Formula; Case; Functional; Remark; Result
F impurity in the Σ5 (001) twist GB of fcc Ir; 0.74 nm² per solute atom; r2SCAN; this method missed its lab check; solute segregation energy to the lowest-energy site from a substitutional site in bulk Ir (negative if bound) -1.64 eV
α-cristobalite SiO2(101) with 4.9 single silanols per nm²; "reaction O-MoCl4* + HCOOH → O-MoCl3(O2CH)* + HCl (co-reactant's ligand exchange; following O-H* + MoCl5 → O-MoCl4* + HCl; the grafted Mo is bonded to one O of the surface), 1.63 nm² cell"; RPBE//r2SCAN+rVV10; "r2SCAN+rVV10 missed its lab check on barriers; a lower path may exist"; "activation energy from the adsorbed state 0.91 eV; E_TS − E(separated reactants) 0.79 eV; reverse activation energy from the adsorbed products 0.11 eV"
clean (110) facet of W; "MoO2Cl2 adsorbed on a full inhibitor layer of butanal (bound by butanal → C4H7O* + ½ H2; 4.0 per nm²), less one molecule per cell,, 10 Pa gas pressure, 1.48 nm² cell"; transition-state theory on rev-vdW-DF2//r2SCAN+rVV10; "not checked against measurements; with estimated vibrations"; log10(θ) at adsorption-desorption equilibrium for the intact molecule, 400 °C, reactions ignored 0.0
dissociation of LaOBr into LaBr and O in the gas phase; -; B2GP-PLYP-D3(BJ)//ωB97X-D3(BJ); "not checked against measurements; a ground state's spin is unsure"; bond strength (BDE, 0 K) 7.61 eV
5-coordinate surface site on α-AlF3(01-12); ligand transfer F* + TiCl4 → Cl* + TiFCl3, which hands Cl to a top Al atom (originally bonded to 5 F), 1.92 nm² supercell; rev-vdW-DF2//r2SCAN+rVV10; "r2SCAN+rVV10 missed its lab check on barriers; a higher saddle may lie on the way; a lower path may exist; the ligand ends on another atom; the saddle may be that of another motion"; overall barrier height with desorption, max(E_j − E_i) for state j after state i 1.37 eV
4H-carborundum; silicon-site scandium, minimum-energy configuration at every charge state; HSE06; not checked against measurements; "formation enthalpy change ΔH_f of the defect (q = -1, E_F = E_VBM) at -1.5% hydrostatic volumetric strain 217 meV; formation enthalpy change ΔH_f of the defect (q = -1, E_F = E_VBM) at +1.5% hydrostatic volumetric strain -213 meV; ΔE_form (-2% biaxial strain, (001) plane, q = -1, E_F at VBM) 510 meV; ΔE_form (+2% biaxial strain, (001) plane, q = -1, E_F at VBM) -707 meV; E_form(ε = -1%) − E_form(ε = 0), uniaxial σ ∥ [100], q = -1, E_F = E_V, lowest-energy orientation 48 meV; E_form(ε = +1%) − E_form(ε = 0), uniaxial σ ∥ [100], q = -1, E_F = E_V, lowest-energy orientation -160 meV"
amorphous Si40C44H60 (SiC:H, [H] = 42 at.%); one NO molecule, at rest in the deepest energy well of a single cell, centered 2.91 Å from the closest atom of the undisturbed matrix, with a closest contact of 2.60 Å between O and H; r2SCAN+rVV10; "the glass is a bond-switching model; the search can miss sites where the gas takes an electron or reacts"; "rigid-host harmonic ω_max of the guest 1960 cm^-1; rigid-host harmonic frequency ω of guest mode 2 (in descending order of frequency) 90 cm^-1; harmonic wavenumber ν̃ of the 3rd highest guest mode in a rigid glass matrix 70 cm^-1; harmonic vibrational frequency of the guest's 4th highest mode with the glass atoms frozen 60 cm^-1; harmonic vibrational frequency of the guest's 5th highest mode with the glass atoms frozen 40 cm^-1; harmonic vibrational frequency of the guest's 6th highest mode with the glass atoms frozen 40 cm^-1"
lone aluminum atom on a free-standing one-layer GaS membrane with one missing S atom in the top face; -; RPBE on r2SCAN+rVV10 geometries; "not checked against measurements; a lower state that displaces an atom of the sheet isn't counted"; cross-layer diffusion barrier from the global-minimum site 1.39 eV